Calculated properties

DFT (PBE) gives tetragonal Li$_{2}$PdH$_{4}$ (space group No. 139) (under biaxial strain of +3% in the (001) plane) an out-of-plane strain ε$_{⊥}$ for the (001) orientation of -0.511 %.
DFT (PBE) predicts that Mn2PdZn (space group P4/mmm) (+1% biaxial strain in the (001) plane) has an out-of-plane strain ε$_{⊥}$ for the (001) orientation of -1.661 %.
DFT (PBE) predicts that tetragonal ordered Hf$_{0.5}$Zr$_{0.5}$N (space group No. 129) (under biaxial strain of +2% in the (001) plane) has an out-of-plane strain ε$_{⊥}$ for the (001) orientation of -0.880 %.
DFT (PBE) gives tetragonal BaCaTi$_{2}$O$_{6}$ (space group No. 99) (under biaxial strain of -1% in the (001) plane) an out-of-plane strain ε$_{⊥}$ for the (001) orientation of 3.897 %.